r²SCAN run on EuPt5H4 (Cmmm, orthorhombic) finished: volume = 13 Å³/atom